Simulation summary

Compound  Symmetry  Functional  Result
SrCaI2Br2  C2/m, monoclinic  r2SCAN+rVV10  electron effective mass 0.78 m_e
Mn2Pd9As  P4/mmm, tetragonal  DFT (r2SCAN)  states at the Fermi level 0.68 per eV per atom
Sr2FeSnO6  P4/mmm, tetragonal  hybrid DFT (HSE06)  theoretical band gap 0.0 eV
Ta2VRu  Fm-3m  DFT (r2SCAN)  colour CIELAB (L*) 82; colour CIELAB (a*) -2; colour CIELAB (b*) 1; colour CIELAB (C*) 2
LiZrPdAl  F-43m  DFT (r2SCAN)  electron density of states mass 2.8 m_e; effective density of conduction states at 300 K 1.2e+20 per cm³; distance to the next conduction band 0.79 eV; hole mass 0.88 m_e; hole density of states mass 4.7 m_e; effective density of valence states at 300 K 2.6e+20 per cm³
CaRuSi3  I4mm, tetragonal  DFT (r2SCAN)  colour CIELAB (L*) 81; colour CIELAB (a*) 1; colour CIELAB (b*) 8; colour CIELAB (C*) 8
C14H24AuKN2O6S2  P-1, triclinic  r2SCAN+rVV10  quadrupole coupling size (N) 3.19 MHz; highest NQR line (N) 2.64 MHz; field gradient Vzz (S) 20.7 ×10²¹ V/m²; field gradient's asymmetry (S) 0.77; quadrupole coupling size (S) 34.8 MHz; highest NQR line (S) 19.0 MHz
CaPt5Ga2  Immm, orthorhombic  DFT (r2SCAN)  states at Fermi level with spin-orbit coupling 0.31 per eV per atom